{"formula": "tetragonal Mg₂Ag₂In intermetallic", "sg": "P4/mbm", "case": "Ga substituting for In (GaIn), 1 of 6 replaced", "xc": "r2SCAN", "lattice constant a [Å]": 7.531, "unit-cell parameter c [Å]": 3.454, "mean distance between the dopant and its 14 nearest neighbours [Å]": 3.196, "change in average atomic volume [%]": -0.905}
{"formula": "tetragonal yttrium telluride (YTe₂)", "sg": "P4/nmm", "case": "(100) surface, 19.7 Å thick", "xc": "HSE06", "remark": "doubtful", "near-Fermi-level density of states (DOS, window half-width ≈ 0.2 eV) [states/eV per atom]": 0.202}